compound	space group	system	theory	isomer shift against a source of ¹⁸⁹Ir (Os) [mm/s]	quadrupole coupling (Os) [mm/s]	field gradient Vzz (Os) [×10²¹ V/m²]	field gradient's asymmetry (Os)
tetragonal LuOs2Si2	I4/mmm	Mössbauer hyperfine parameters of 189Os	r2SCAN	0.18	12.83	18.0	0.00
tetragonal OsBe3	I4/mmm	Mössbauer hyperfine parameters of 189Os	r2SCAN	-0.20	-38.27	-53.7	0.00
Ti2OsPtSb2	I-42d	189Os Mössbauer spectrum	r2SCAN	-0.20	0.97	1.36	0.00
NdOs4B4	P42/n	189Os Mössbauer spectrum	r2SCAN	-0.15	12.96	18.2	0.64
PrOs2Si2	I4/mmm	189Os Mössbauer spectrum	r2SCAN	0.19	13.47	18.9	0.00
monoclinic OsSi2	C2/m	Mössbauer hyperfine parameters of 189Os	r2SCAN	0.19	-19.91	-28.0	0.93
monoclinic NaOsO2F2	P21/c	Mössbauer hyperfine parameters of 189Os	r2SCAN	0.16	-15.66	-22.0	0.27
orthorhombic Mo2OsB2	Pnnm	Mössbauer hyperfine parameters of 189Os	r2SCAN	-0.23	12.48	17.5	0.66
tetragonal K2OsO2(OH)4	I4/mmm	Mössbauer hyperfine parameters of 189Os	r2SCAN	-0.01	-18.06	-25.4	0.00
pyrochlore Hg2Os2O7	-	Mössbauer hyperfine parameters of 189Os	r2SCAN	0.07	-3.58	-5.03	0.52
tetragonal GdOs2Si2	I4/mmm	Mössbauer hyperfine parameters of 189Os	r2SCAN	0.16	13.24	18.6	0.00
tetragonal LaOs2Si2	I4/mmm	Mössbauer hyperfine parameters of 189Os	r2SCAN	0.15	14.37	20.2	0.00